With r²SCAN, we obtain for Ta2ThCaO8 in C2 a G-modulus of 66 GPa and an E of 171 GPa. With HSE06, we obtain for Zn3AsP in P42/nmc a theoretical E_g^dir of 0.99 eV, a mass per unit volume of 5.07 g cm⁻³ and a formation energy ΔE_cp relative to the most competing phases of 0 meV per atom. With r²SCAN with the gap of HSE06, with independent particles, we obtain for NiPtC6N6 in Fm-3m an extinction coefficient κ of the film at a wavelength of 193 nm of 0.07 and a thin-film refractive index (n) at λ = 193 nm of 1.84. Calculations on Ni2Be3Ge in P-3m1 with r²SCAN yield a mass per unit volume of 6.14 g cm⁻³, a formation energy ΔE_cp relative to the most competing phases of 149 meV per atom, a cohesive energy E_c of 4.28 eV per atom and a total density of states (TDOS) at E_F of 0.25 per eV per atom. Calculations on antiperovskite Sc3InN in Pm-3m with r²SCAN yield a 300 K resistivity of 8-nm-wide square nanowires calculated with the r²SCAN functional of 49.3 μΩ-cm. With Meep, on r²SCAN, we obtain for InY2N in Cmcm an extinction ratio of the wire-grid polariser at a wavelength of 365 nm of 23.1 dB and a WGP transmission T (λ = 365 nm) of 65 %. With r²SCAN, we obtain for a (001)-oriented AlReGe surface in P4/nmm a surface energy per unit area of 1.55 J m-2. Calculations on Tl3GeTe3 in R-3 (temperature: 600, bands: hse06, carriers: holes, doping: 19) with strained cells' stresses (r²SCAN+rVV10) yield a P-wave modulus (AMSET input) of 25 GPa. With r²SCAN, we obtain for Sc4P3S in Pm-3m (spin-orbit: if heavy) a r2SCAN square-wire resistivity ρ (w = 8 nm, T = 300 K, any SOC correction included) of 32.4 μΩ-cm and an electron–phonon resistivity ρ_e-ph at 300 K times mass density of 52.0 μΩ cm g/cm³. Calculations on VNb2AlLi2O10 in I4/m with r²SCAN yield a mass per unit volume of 3.87 g cm⁻³, a formation energy ΔE_cp relative to the most competing phases of 116 meV per atom and a cohesive energy E_c of 6.01 eV per atom. Calculations on Nb5Se4 in I4/m with r²SCAN yield a width of the photon-energy interval showing hyperbolic behaviour of 0.00 eV, a CIELAB chroma of 2, a L* of 76, a CIELAB a* of 1, a b* value of 2 and a minimum plasma energy over polarizations of 2.78 eV. Calculations on SnAg2TeS2 in Imm2 with r²SCAN+rVV10 yield a mass per unit volume of 5.44 g cm⁻³, a formation energy ΔE_cp relative to the most competing phases of 67 meV per atom and a cohesive energy E_c of 3.31 eV per atom. With r²SCAN, we obtain for CrMnSi4 in P6222 a maximum local magnetic moment of 1.52 μ_B, a net magnetization of 0.00 T and an energy gain of the FM state over the most stable alternative spin configuration of -30.1 meV per magnetic atom. Calculations on Bi2SeS2 in R-3m (temperature: 900, bands: hse06, carriers: holes, doping: 19) with AMSET without the carriers' screening of phonons (r²SCAN's bands fitted to HSE06's, with spin-orbit coupling) yield an AMSET hole drift mobility at T = 900 K of 4 cm²/Vs, an AMSET hole mobility along the second-best axis at 900 K of 4 cm²/Vs, a fraction of hole scattering due to polar phonons in the pure crystal at 900 K of 86 %, a Fröhlich scattering rate for holes in the pristine material at 900 K of 406.2 per ps, a hole mobility at p = 10¹⁹ cm⁻³ and 900 K (AMSET) of 4 cm²/Vs and a p-type conductivity at p = 10¹⁹ cm⁻³ and 900 K (AMSET) of 8 S/cm. Calculations on SrTe2 in P6_3/mmc with HSE06+D3 yield a theoretical E_g^dir of 1.48 eV and a mass per unit volume of 4.62 g cm⁻³. With r²SCAN, we obtain for a (010)-oriented VTaNiO6 surface in C2/m a surface energy per unit area of 0.90 J m-2. Calculations on BeB2O4 in R-3 with r²SCAN, harmonic yield a minimum optical phonon frequency at q = 0 (r2SCAN, imaginary given as negative) of 215 cm-1, a highest Γ-point phonon frequency without LO-TO splitting (r2SCAN) of 1200 cm-1, a minimum r2SCAN phonon frequency at cell-doubling zone-boundary points (negative if imaginary) of 133 cm-1, a largest-magnitude imaginary frequency in the r2SCAN phonon spectrum (shown as negative, 0 if none) of 0 cm-1, a maximum phonon energy ħω_max (r²SCAN) of 1278 cm-1 and an avg. phonon freq. (DFT, r2SCAN) of 704 cm-1. With r²SCAN+rVV10, we obtain for NH4In4I5 in Cmm2 an incompressibility of 16 GPa. With r²SCAN, we obtain for W2Mn3Si in P63/mmc an incompressibility of 253 GPa. Calculations on calcite-type FeBO3 in R-3c with r²SCAN+U yield a mass per unit volume of 4.23 g cm⁻³ and a formation energy ΔE_cp relative to the most competing phases of -20 meV per atom. Experiment gives it a density of 4.28 g/cm³ (trigonal, 298 K, X-ray density). With r²SCAN+U, we obtain for CuAgSr2O4 in C2/m an E_f of -1.82 eV per atom. With strained cells' stresses (r²SCAN+rVV10), we obtain for SnBeCu2Te4 in I-4 a P-wave modulus (AMSET input) of 93 GPa. Calculations on GeW2O6 in C2/c with r²SCAN+U yield a V/N of 12.3 Å^3/atom. Calculations on ordered IrHg0.5Zn0.5In2 in P4_2/m (temperature: 300) with r²SCAN yield a c-axis κ_lat at 300 K from first-principles Boltzmann transport (r²SCAN) of 1.92 W/(m·K). Calculations on CuPt-ordered InGaP2 in R3m with r²SCAN yield an incompressibility of 75 GPa. Calculations on a (10-12)-oriented CoFe3Si4 surface in P3 with PBEsol yield a surface energy per unit area of 2.70 J m-2. Calculations on Zn2SiSe4 in I-4 (gap: G0W0, wavelength: 532, pitch: 239, height: 266) with r²SCAN+rVV10 with the gap of G₀W₀@r²SCAN, with independent particles yield a thin-film refractive index (n) at λ = 532 nm of 2.64 and an extinction coefficient κ of the film at a wavelength of 532 nm of 0.00. Calculations on Pb3TlSr4 in Im-3m with r²SCAN yield a V/N of 34.5 Å^3/atom. With PBEsol, we obtain for Nb2PbO6 in Pbcn a mass per unit volume of 6.69 g cm⁻³ and a formation energy ΔE_cp relative to the most competing phases of 8 meV per atom. Measurements on Nb2PbO6 (phase not stated) find a density of 6.6 g/cm³ (298 K). With PBEsol, we obtain for a (103)-oriented Cu4KTe2S surface in P4/mmm a surface energy per unit area of 0.20 J m-2. With r²SCAN+U, we obtain for HfW24O50 in P1 (remark: the magnetic order is undecided) a maximum local magnetic moment of 0.90 μ_B, a net magnetization of 0.00 T and an energy gain of the FM state over the most stable alternative spin configuration of -97 meV per magnetic atom. With r²SCAN, for the best-conducting or the mean polarisation, we obtain for Mg5SiSb in P4/mmm a lowest plasmon excitation energy (polarization-averaged or polarized along the best-conducting direction) of 13.18 eV.